Simulation summary

Q: What does PBEsol give for the (010) facet of Ge$_3$Se$_2$Sn$_2$Te$_3$ (Cm) (8.3 Å film)?
A: The surface energy per unit area is 0.26 J m⁻².

Task: estimate the PBE result for the (010) facet of ordered Hf$_{0.5}$Ti$_{0.5}$Si (P2$_1$/m) (5.5 Å film) (remark: doubtful: it includes the strain energy of another functional's geometry).
Answer: surface energy per unit area 1.88 J m⁻²

In experiments on CdO (Fm-3m), the mean surface energy is 0.5 J/m² (rough surface enthalpy from heat of dissolution of powder, heat of solution calorimetry).
Q: What does r2SCAN give for the (001) facet of rock-salt CdO (4.7 Å film)?
A: The surface energy per unit area is 0.77 J m⁻².

Task: estimate the LDA result for the (010) surface of Fe2CoNi (Cm) (6.3 Å film) (remark: doubtful: it includes the strain energy of another functional's geometry).
Answer: surface energy per unit area 3.21 J m⁻²

Q: What does PBE give for the (010) facet of AlGa$_2$P$_3$ (Imm2) (11.7 Å film)?
A: The surface energy per unit area is 0.72 J m⁻².

Q: What does PBEsol give for the (11$\bar{2}$0) facet of GaP$_6$Sb (R3m) (10.9 Å film)?
A: The surface energy per unit area is 0.45 J m⁻².

Q: What does r2SCAN give for the (11$\bar{2}$0) facet of AlAsBSb (R3m) (3.9 Å film) (remark: doubtful: it includes the strain energy of another functional's geometry)?
A: The surface energy per unit area is 0.17 J m⁻².

Task: estimate the PET-OMAD-S (machine-learned potential) result for the (111) facet of L12 AlZr$_3$ (7.6 Å film).
Answer: surface energy per unit area 1.67 J m⁻²

Q: What does PBE give for the (100) facet of HfO$_6$Sr$_2$Ti (I4/m) (8.5 Å film)?
A: The surface energy per unit area is 1.05 J m⁻².

Task: estimate the PBE result for the (010) facet of GaIn$_2$Sb$_3$ (Imm2) (6.8 Å film) (remark: doubtful: it includes the strain energy of another functional's geometry).
Answer: surface energy per unit area 0.40 J m⁻²

Task: estimate the PBEsol result for the (110) facet of L10 AuPd (8.0 Å film).
Answer: surface energy per unit area 1.63 J m⁻²

Q: What does PET-OMat-S (machine-learned potential) give for the (110) facet of AsNb (I4$_1$md) (7.3 Å film)?
A: The surface energy per unit area is 1.85 J m⁻².

Q: What does MACE-MPA-0 (machine-learned potential) give for the (10$\bar{1}$0) facet of ordered Hf$_{0.5}$Zr$_{0.5}$C (R$\bar{3}$m) (5.7 Å film)?
A: The surface energy per unit area is 3.49 J m⁻².

As measured, Pd (fcc, Fm-3m) has a mean surface energy of 2.1 J/m².
Task: estimate the PBEsol result for the (001) facet of Pd (11.6 Å film).
Answer: surface energy per unit area 1.89 J m⁻²

Task: estimate the PBE result for the (010) facet of ordered PdGe$_{0.5}$Si$_{0.5}$ (Pmc2$_1$) (12.3 Å film) (remark: doubtful: it includes the strain energy of another functional's geometry).
Answer: surface energy per unit area 1.43 J m⁻²

Q: What does LDA give for the (100) facet of Hf$_3$Si$_2$ (P4/mbm) (10.5 Å film) (remark: doubtful: it includes the strain energy of another functional's geometry)?
A: The surface energy per unit area is 2.69 J m⁻².